Computed values

Q: What does r2SCAN+rVV10 give for monoclinic RbTlCdSe3 (space group Cc, #9)?
A: The density is 5.52 g/cm³, the energy above competing phases is 1 meV/atom and the cohesive energy is 2.89 eV/atom.

Q: What does DFT-r2SCAN give for tetragonal NiMn4N5 (space group I4/mmm, #139)?
A: The density is 6.40 g/cm³, the cohesive energy is 4.56 eV/atom and the states at Fermi level is 0.215 per eV per atom.

Task: estimate the DFT-r2SCAN result for KNbTe2 (space group P63/mmc).
Answer: density 5.65 g/cm³, energy above competing phases 72 meV/atom and cohesive energy 3.73 eV/atom

Task: estimate the r2SCAN+U result for monoclinic KCoMn2O6 (space group C2/m, #12).
Answer: density 3.77 g/cm³ and energy above competing phases -44 meV/atom

Q: What does DFT-r2SCAN give for Ti2Rh5Ga (space group Pbam)?
A: The density is 10.11 g/cm³, the energy above competing phases is -31 meV/atom, the cohesive energy is 5.77 eV/atom and the states at Fermi level is 0.56 per eV per atom.

Q: What does r2SCAN+rVV10 give for rhombohedral Ge5Te6 (space group R-3m, #166)?
A: The density is 6.31 g/cm³, the energy above competing phases is 24 meV/atom, the cohesive energy is 3.25 eV/atom and the states at Fermi level is 0.50 per eV per atom.

Q: What does r2SCAN+rVV10 give for triclinic C35H4 (space group P-1, #2)?
A: The density is 2.18 g/cm³, the energy above competing phases is 29 meV/atom and the cohesive energy is 7.16 eV/atom.

Q: What does DFT-r2SCAN give for trigonal LaBiHf2O7 (space group P3121, #152)?
A: The density is 8.56 g/cm³, the energy above competing phases is 0 meV/atom and the cohesive energy is 6.78 eV/atom.

Task: estimate the r2SCAN+rVV10 result for tetragonal Sc3Zr2N5 (space group I4/mmm, #139).
Answer: density 5.56 g/cm³, energy above competing phases 1 meV/atom, cohesive energy 7.07 eV/atom and states at Fermi level 0.19 per eV per atom

Task: estimate the DFT-r2SCAN result for rhombohedral Ir2O3 (space group R-3c, #167).
Answer: density 13.06 g/cm³ and cohesive energy 5.03 eV/atom

Q: What does DFT-r2SCAN give for orthorhombic RbB2PO6 (space group Pna21, #33)?
A: The density is 2.92 g/cm³, the energy above competing phases is 2 meV/atom and the cohesive energy is 5.88 eV/atom.

Q: What does DFT-r2SCAN give for monoclinic W6MoRe2O24F3 (space group C2/m, #12)?
A: The density is 6.74 g/cm³, the energy above competing phases is -6 meV/atom, the cohesive energy is 6.09 eV/atom and the states at Fermi level is 0.22 per eV per atom.

Task: estimate the DFT-r2SCAN result for rhombohedral CoAl3O6 (space group R3, #146).
Answer: density 4.60 g/cm³, energy above competing phases 24 meV/atom and cohesive energy 6.04 eV/atom

In experiments on CdP2 (Pna21), the density is 4.19 g/cm³ (α, single crystal, directly measured density).
Q: What does DFT-r2SCAN give for orthorhombic CdP2 (space group Pna21, #33)?
A: The density is 4.13 g/cm³, the energy above competing phases is -45 meV/atom and the cohesive energy is 2.82 eV/atom.

Task: estimate the r2SCAN+rVV10 result for In3GaSb4 (space group P-43m).
Answer: density 5.66 g/cm³, energy above competing phases 12 meV/atom and cohesive energy 2.96 eV/atom

Q: What does r2SCAN+U give for triclinic Ag2NiTeO5 (space group P-1, #2)?
A: The density is 6.55 g/cm³.

Task: estimate the r2SCAN+rVV10 result for tetragonal CsGaTe2 (space group I4/mcm, #140).
Answer: density 5.21 g/cm³, energy above competing phases 34 meV/atom and cohesive energy 3.07 eV/atom

Task: estimate the r2SCAN+rVV10 result for hexagonal Mg3BiN (space group P63/mmc, #194).
Answer: density 5.70 g/cm³, energy above competing phases -33 meV/atom and cohesive energy 3.23 eV/atom

Task: estimate the r2SCAN+rVV10 result for monoclinic BiSbTe3 (space group P21/m, #11).
Answer: density 6.96 g/cm³, energy above competing phases -1 meV/atom and cohesive energy 2.77 eV/atom

Q: What does r2SCAN+U give for orthorhombic MnTi2O5 (space group Cmcm, #63)?
A: The density is 4.04 g/cm³ and the energy above competing phases is 16 meV/atom.

Q: What does DFT-r2SCAN give for tetragonal Lu2PdC3 (space group P4/nmm, #129)?
A: The density is 9.42 g/cm³, the energy above competing phases is 226 meV/atom, the cohesive energy is 6.26 eV/atom and the states at Fermi level is 0.35 per eV per atom.

Task: estimate the r2SCAN+U result for Ca2W3O8 (space group Cm).
Answer: density 7.69 g/cm³ and energy above competing phases 170 meV/atom

Task: estimate the DFT-r2SCAN result for rhombohedral MgTi3Ta2Mo2C8 (space group R-3m, #166).
Answer: density 8.03 g/cm³, energy above competing phases 79 meV/atom, cohesive energy 7.05 eV/atom and states at Fermi level 0.11 per eV per atom

Q: What does DFT-r2SCAN give for tetragonal LaNiRuP2 (space group I-4m2, #119)?
A: The density is 7.00 g/cm³, the energy above competing phases is 67 meV/atom, the cohesive energy is 5.38 eV/atom and the states at Fermi level is 0.67 per eV per atom.